| Crystal | Symmetry | Theory | ρ [g/cm^3] | Energy above the convex hull of competing phases [meV per atom] | Cohesive energy [eV atom⁻¹] |
|---|---|---|---|---|---|
| Al₄As₂Se₃ | Cc, No. 9 | r²SCAN+rVV10 | 3.81 | 5 | 4.06 |
| Al2WO5 | Pnnm | DFT-r2SCAN | 5.56 | 152 | 6.38 |